With r2SCAN+rVV10, we obtain for GaSiTe (R-3m, No. 166) a one-dimensional rms displacement of Ga atoms at 0 K of 0.045 Å, a one-dimensional rms displacement of Si atoms at 0 K of 0.051 Å and a one-dimensional rms displacement of Te atoms at 0 K of 0.040 Å. Calculations on NbTaLi2O4 (P-6m2, No. 187) with DFT (r2SCAN) yield a one-dimensional rms displacement of Li atoms at 0 K of 0.087 Å, a one-dimensional rms displacement of Ta atoms at 0 K of 0.023 Å, a one-dimensional rms displacement of Nb atoms at 0 K of 0.028 Å and a one-dimensional rms displacement of O atoms at 0 K of 0.049 Å.